First-principles data

| crystal | theory | remark | result |
|---|---|---|---|
| P4/mmm FeNi(100) on I-42d AgInSe2(110) | r2SCAN+rVV10 with HSE06 band edges | this method failed a lab check: a barrier's change between two metals on one substrate | electron barrier -0.254 eV; hole barrier 1.14 eV |
| Fm-3m Al(100) on I4/mmm Bi2O2Se(112), fit 4 | r2SCAN+rVV10 with HSE06 band edges | this method failed a lab check: a barrier's change between two metals on one substrate | electron barrier -0.632 eV; hole barrier 1.58 eV |
| GeS monolayer/Al(111) interface | r2SCAN+rVV10 with HSE06 band edges | this method failed a lab check: a barrier's change between two contacts, against spectra | electron barrier 0.890 eV; hole barrier 1.51 eV |
| film of cubic TiRu(110) on tetragonal ZrO2(100) | r2SCAN+rVV10 with HSE06 band edges | this method failed a lab check: a barrier's change between two metals on one substrate | electron barrier 1.43 eV; hole barrier 4.27 eV |
| P42/mnm MoO2(100) on P-43m Cu3TaS4(110), fit 2 | r2SCAN+rVV10 with HSE06 band edges | this method failed a lab check: a barrier's change between two metals on one substrate | electron barrier 1.70 eV; hole barrier 1.15 eV |
| film of tetragonal Y2BiO2(101) on hexagonal MgTe(10-10) | r2SCAN+rVV10 with HSE06 band edges | this method failed a lab check: a barrier's change between two metals on one substrate | electron barrier 1.93 eV; hole barrier 1.19 eV |
| film of tetragonal V3B2(100) on tetragonal PdSe(001) | r2SCAN+rVV10 with HSE06 band edges | this method failed a lab check: a barrier's change between two metals on one substrate | electron barrier 0.148 eV; hole barrier 0.760 eV |
| film of orthorhombic Ni2Si(001) on cubic ZrO2(110) | r2SCAN+rVV10 with HSE06 band edges | this method failed a lab check: a barrier's change between two metals on one substrate | electron barrier 1.13 eV; hole barrier 3.87 eV |
| Pm-3m SrTl(110) on P-4m2 InGaP2(100) [zincblende (110)], fit 3 | r2SCAN+rVV10 with HSE06 band edges | this method failed a lab check: a barrier's change between two metals on one substrate | electron barrier 1.07 eV; hole barrier 0.708 eV |
| WSSe monolayer (Se side down)/Au(110) interface | r2SCAN+rVV10 with HSE06 band edges | this method failed a lab check: a barrier's change between two contacts, against spectra | electron barrier 0.912 eV; hole barrier 1.02 eV |
| film of orthorhombic AuSn4(010) on tetragonal LaSF(001) | r2SCAN+rVV10 with HSE06 band edges | this method failed a lab check: a barrier's change between two metals on one substrate | electron barrier -0.0650 eV; hole barrier 2.42 eV |
| film of cubic Rh2P(110) on cubic Cu3TaSe4(110) | r2SCAN+rVV10 with HSE06 band edges | this method failed a lab check: a barrier's change between two metals on one substrate | electron barrier 1.47 eV; hole barrier 0.922 eV |
| InP(110) with a V3Si overlayer | r2SCAN with HSE06 band edges | this method failed a lab check: a barrier's change between two contacts on one III–V crystal; this method failed a lab check: a barrier's change between two nitrides or other such compounds on Si or Ge | electron barrier 0.384 eV; hole barrier 0.952 eV |
| film of cubic LaMg(100) on cubic LiF(100) | r2SCAN+rVV10 with HSE06 band edges | this method failed a lab check: a barrier's change between two metals on one substrate | electron barrier 4.28 eV; hole barrier 7.57 eV |
| film of cubic Al(110) on cubic IrP3(110), lattice match 2 | r2SCAN+rVV10 with HSE06 band edges | this method failed a lab check: a barrier's change between two metals on one substrate | electron barrier 0.864 eV; hole barrier -0.168 eV |
| Ir(111) on BaWO4(101) (scheelite structure) | r2SCAN+rVV10 with HSE06 band edges | - | electron barrier 3.20 eV |
| film of hexagonal Zr5Ge3(0001) on hexagonal CaIn2P2(0001) | r2SCAN+rVV10 with HSE06 band edges | this method failed a lab check: a barrier's change between two metals on one substrate | electron barrier 1.00 eV; hole barrier 0.137 eV |
| film of W(110) (Im-3m) on cubic CuBr(110) | r2SCAN+rVV10 with HSE06 band edges | this method failed a lab check: a barrier's change between two metals on one substrate | electron barrier 1.24 eV; hole barrier 0.951 eV |
| film of tetragonal TaMoN(001) on tetragonal ZnGa2Te4(100) | r2SCAN+rVV10 with HSE06 band edges | this method failed a lab check: a barrier's change between two metals on one substrate | electron barrier 1.36 eV; hole barrier 0.178 eV |
| film of cubic Al(111) on hexagonal WS2(0001) | r2SCAN+rVV10 with HSE06 band edges | this method failed a lab check: a barrier's change between two metals on one substrate | electron barrier 0.518 eV; hole barrier 0.986 eV |
| Fm-3m Cu(100) on C2/c Al2Ge2O7(100) | r2SCAN+rVV10 with HSE06 band edges | this method failed a lab check: a barrier's change between two metals on one substrate | electron barrier 3.41 eV; hole barrier 2.24 eV |
| film of cubic Cu(100) on tetragonal Sr3Ti2O7(001) | r2SCAN+rVV10 with HSE06 band edges | this method failed a lab check: a barrier's change between two metals on one substrate | electron barrier 0.809 eV; hole barrier 2.64 eV |
| film of cubic Cu(100) on tetragonal Ba2OTe(001) | r2SCAN+rVV10 with HSE06 band edges | this method failed a lab check: a barrier's change between two metals on one substrate | electron barrier 0.361 eV; hole barrier 2.06 eV |
| monolayer ZrS3 on NiAl(110) | r2SCAN+rVV10 with HSE06 band edges | the sheet didn't stay whole; this method failed a lab check: a barrier's change between two contacts, against spectra | electron barrier 0.252 eV; hole barrier 1.77 eV |